{"compound": "monoclinic RuK₂F₅", "space_group": "C2/m, #12", "method": "HSE06 hybrid DFT", "calculated E_g^dir [eV]": 2.73}
{"compound": "monoclinic GdCa₂SbO₆", "space_group": "Pc, #7", "method": "HSE06 hybrid DFT", "calculated E_g^dir [eV]": 5.93, "calculated band-gap energy (incl. SOC) [eV]": 5.71, "experiment": "GdCa2SbO6 (monoclinic double perovskite, P21/c): optical gap 4.7 eV (powder, diffuse reflectance)"}
{"compound": "triclinic C₁₁H₁₉N₄O₄P", "space_group": "P1̄, #2", "method": "r²SCAN+rVV10", "calculated E_g^dir [eV]": 4.39}
{"compound": "hexagonal ZnSrPoO", "space_group": "P6₃mc, #186", "method": "r2SCAN meta-GGA", "calculated E_g^dir [eV]": 1.33, "calculated band-gap energy (incl. SOC) [eV]": 0.62}